Simulation summary

compound	system	theory	remark	log10 k_b (s⁻¹ per site, unit coverages) at 300 °C
reaction SiH4* + F* → SiH3* + HF* on Mo(110) precovered with 7.1 F per nm²	1.12 nm² of surface per periodic cell	harmonic transition-state theory on optB88-vdW//rev-vdW-DF2	the same calculation in rev-vdW-DF2 missed its lab check on clean surfaces' barriers; the layer rearranges into a higher form than its reference, and a lower one may exist; an adsorbed state may be short-lived; only an estimate, as no saddle converged	10.3
splitting of cyclo[CH(SiH3)CHCHCHCH]* into cyclopentadienyl* and SiH3* on C54-type TiSi2(111) with Si termination	-	harmonic transition-state theory on rev-vdW-DF2	this method missed its lab check on barriers; the surface itself rearranges	5.8
RuF5(a) + BH2(a) → RuF4(a) + BH2F(a) on a Ru(0001) surface	-	harmonic transition-state theory on RPBE//rev-vdW-DF2	a bond is so stretched that an adsorbate may be little more than its pieces; further bonds break past the saddle	-4.9